Calculated properties

Formula, Case, Functional, Remark, Result
α-cristobalite SiO2(101) with a single-silanol density of 4.9 nm⁻², "band of the C-C stretch of CH bonded to two C and Hf (mixed with the bend of CH bonded to two C and Hf; C-C stretch of CH3 bonded to C; the higher in wavenumber of 2 such; one mode per cell) at the reacting site after the step O-H* + Hf(MeCp)2Me(OMe) → O-Hf(MeCp)Me(OMe)* + MeCpH, cell covering 1.6 square nanometres", rev-vdW-DF2, the product may have lower forms, mean length of the stretching bonds 1.423 Å
"hydroxylated α-Al2O3(0001), with 15.3 bridging OH per nm²", "band of the Hf-O stretch of O bonded to two Al and Hf (mixed with the Al-O stretch of O bonded to two Al and Hf; one mode per cell) at the reacting site after the step O-H* + HfBr4 → O-HfBr3* + HBr, 1.4 nm² cell", GGA-PBEsol, the product may have lower forms, mean length of the stretching bonds 1.970 Å
amorphous InGaZnO4 surface with 6.9 OH groups per nm², "band of the symmetric C-H stretch of CH3 bonded to Ga (2 modes per cell) at the reacting site before the step O-GaMe2* + H2O → O-GaMe(OH)* + CH4 (earlier: GaMe3 binds at O-H and loses Me as CH4), cell covering 1.2 square nanometres", GGA-PBEsol, "one small patch, and a learned potential made the glass", mean length of the stretching bonds 1.103 Å
β-Si3N4(10-10) with 4.5 NH2/nm² and 4.5 NH/nm², "band of the antisymmetric N-H stretch of weakly hydrogen-bonded NH2 bonded to Si (one mode per cell) at the reacting site after the step N-H* + HfCl4 → N-HfCl3* + HCl, cell covering 1.3 square nanometres", r2SCAN+rVV10, the product may have lower forms, mean length of the stretching bonds 1.017 Å; Cartesian force constant between the bond's two atoms (along the bond) 39.5 eV/Å²; hydrogen-bond length from H to N 2.21 Å
hydroxylated monoclinic HfO2(-111) slab carrying 2.3 bridging and 2.3 terminal OH groups per square nanometer, "band of the Ru-C stretch of CH bonded to two C and Ru (2 modes per cell) at the reacting site after the step O-H* + Ru(EtCp)(dmpd) → O-Ru(EtCp)* + Hdmpd (dmpd = 2,4-dimethylpentadienyl), cell covering 1.3 square nanometres", rev-vdW-DF2, the product may have lower forms, mean length of the stretching bonds 2.138 Å
bare Ir(111) surface, "band of the antisymmetric Si-C stretch of CH3 bonded to Si (mixed with the rock of CH3 bonded to Si; 2 modes per cell) at the reacting site after the step SiHMe3 → SiMe3* + H*, cell covering 1.0 square nanometres", GGA-PBEsol, the product may have lower forms, mean length of the stretching bonds 1.883 Å
bare Rh(111) surface, "band of the symmetric Ti-Cl stretch of Cl bonded to Rh and Ti (one mode per cell) at the reacting site before the step TiCl3* → TiCl2* + Cl* (earlier: TiCl4 dissociates at its bond to Cl), cell covering 1.0 square nanometres", r2SCAN+rVV10, -, mean length of the stretching bonds 2.314 Å; Cartesian force constant between the bond's two atoms (along the bond) 7.8 eV/Å²; share of the named motion in the band 68 %
bare Ru(0001) surface, "band of the antisymmetric C-H stretch of CH3 bonded to C (4 modes per cell) at the reacting site after the step ZnEt2 → ZnEt* + Et*, cell covering 1.0 square nanometres", rev-vdW-DF2, the product may have lower forms, mean length of the stretching bonds 1.103 Å
Si(100)-2×1 saturated with one OH and one H per dimer (OH groups aligned on one side of the row), "band of the C-C stretch of CH3 bonded to C (mixed with the rock of CH3 bonded to C; the higher in wavenumber of 2 such; 2 modes per cell) at the reacting site after the step O-H* + Hf(NEtMe)4 → O-Hf(NEtMe)3* + HNEtMe, cell covering 1.2 square nanometres", rev-vdW-DF2, the product may have lower forms, mean length of the stretching bonds 1.530 Å
"zinc-blende ZnS(110), with one H2S for each top Zn, a third of them split into SH and H", "band of the S-H stretch of hydrogen-bonded SH2 bonded to Zn (the higher in wavenumber of 2 such; one mode per cell) at the reacting site before the step S-H* + HfCl4 → S-HfCl3* + HCl, 1.2 nm² cell", rev-vdW-DF2, -, mean length of the stretching bonds 1.390 Å
bare Mo(110) surface, "band of the Mo-C stretch of C bonded to three Mo, O and W (mixed with the skeletal bend at C bonded to O and W; skeletal bend at W bonded to five C and four Mo; the higher in wavenumber of 2 such; one mode per cell) at the reacting site after the step W(CO)6 → W(CO)5* + CO*, cell covering 1.1 square nanometres", GGA-PBEsol, the product may have lower forms, mean length of the stretching bonds 2.176 Å
bare Au(111) surface, "band of the antisymmetric C-H stretch of CH3 bonded to N (4 modes per cell) at the reacting site after the step SiMe3(NMe2) → SiMe3* + NMe2*, cell covering 1.2 square nanometres", r2SCAN+rVV10, the real surface's full reconstruction is left out; the product may have lower forms, mean length of the stretching bonds 1.099 Å; Cartesian force constant between the bond's two atoms (along the bond) 27.7 eV/Å²
AlN(10-10) surface with each top-layer Al capped by one NH2 and each top-layer N by one H, "band of the symmetric N-H stretch of hydrogen-bonded NH2 bonded to Al (one mode per cell) at the reacting site before the step N-H* + N-Hf(NH2)3* → (N)2Hf(NH2)2* + NH3 (earlier: HfCl4 binds at N-H and loses Cl as HCl, then NH3 replaces the grafted group's Cl with NH2, releasing HCl (three times)), cell covering 0.9 square nanometres", GGA-PBEsol, another conformer than in r2SCAN+rVV10, mean length of the stretching bonds 1.034 Å